| Crystal | Case | Functional | Remark | Result |
|---|---|---|---|---|
| Si(110) with adsorbed H covering the rest of the surface | band of the Si-H stretch of SiH bonded to three Si (2 modes per cell) at the reacting site before the step BH3(g) → BH2* + H* (at two bonded surface atoms (bare Si and bare Si)), 1.3 nm² cell | DFT-PBEsol | not checked against measurements; rough, from few k-points | integrated IR absorption intensity per cell, summed over both in-plane polarisations 140 km/mol |
| low-cristobalite SiO2(101) (single-silanol coverage: 4.9 nm⁻²) | band of the antisymmetric deformation of CH3 bonded to N (mixed with the antisymmetric deformation of CH3 bonded to C; scissor of CH2 bonded to C and N; 7 modes per cell) at the reacting site after the step O-H* + Hf(NEtMe)4 → O-Hf(NEtMe)3* + HNEtMe, 1.6 nm² cell | r2SCAN+rVV10 | not checked against measurements; the product may have lower forms | infrared intensity per cell for polarization perpendicular to the surface 9.9 km/mol |